DFT results

HZO (Pc), Sr_Hf-Sc_Hf, polar orthorhombic phase, Hf and Zr in alternate (001) planes, charge 0, spin 1/2, about C1 symmetry, nucleus: Zr with 7 O at 2.01 to 2.29 Å, 4.04 Å from the atom with the most spin by DFT-HSE06 (remark: a lower, rearranged state exists; the isotropic part lacks core polarization) => axial ⁹¹Zr hyperfine coupling b (A∥ = a + 2b) -5.25 MHz
m-zirconia, V_O-Mg_Zr, charge +1, spin 1/2, on the O site with 3 Zr at a mean 2.09 Å, about C1 symmetry, nucleus: Zr with 7 O at 2.05 to 2.31 Å, 2.31 Å from the atom with the most spin by DFT-HSE06 (remark: this charge is never the stable one; the isotropic part lacks core polarization) => axial ⁹¹Zr hyperfine coupling b (A∥ = a + 2b) -0.30 MHz